Simulation summary

* ordered Sn₀.₂Si₀.₈C [#156]: MACE-MPA-0+D3(BJ) (machine-learned potential) compression modulus 197 GPa
* ordered ZrSi₀.₇₅Ge₀.₂₅ [#10]: PET-OMAD-S (machine-learned potential) compression modulus 118 GPa
* ordered HgS₀.₆Se₀.₄ [#160]: PET-MAD-S 1.6+D3(BJ) (machine-learned potential) compression modulus 53 GPa
* Li2PbSn [P4/mmm]: MACE-MPA-0 (machine-learned potential) compression modulus 31 GPa
* Pd₆GeSi₂ [#174]: SevenNet-0 (machine-learned potential) compression modulus 155 GPa
* Mo4SSe4Te3 [P3m1]: r2SCAN+rVV10 compression modulus 46 GPa
* ordered Mg₀.₅Zn₀.₅Si₂O₅ [#38]: SevenNet-0 (machine-learned potential) compression modulus 150 GPa
* HfPtS4 [P2/m]: SevenNet-0+D3(BJ) (machine-learned potential) compression modulus 54 GPa
* L12-ordered CuAu₃: PBEsol compression modulus 173 GPa
* Mn₂FeCo [#25]: PET-OMat-S (machine-learned potential) compression modulus 180 GPa
* Ga5ScN6 [P3m1]: PET-OMAD-S+D3(BJ) (machine-learned potential) compression modulus 178 GPa
* Pb₃Si [#186]: PET-OMat-S (machine-learned potential) compression modulus 28 GPa
* ScCd2 [I41/amd]: PET-OMat-S (machine-learned potential) compression modulus 58 GPa
* Ba₂VCrO₆ [#123]: CHGNet 0.3.0 (machine-learned potential) compression modulus 131 GPa
* hexagonal WC: PBEsol compression modulus 413 GPa [measured: bulk modulus 384 GPa (WC type)]
* In2Al5P2As5 [R3m]: PET-MAD-S 1.6 (machine-learned potential) compression modulus 67 GPa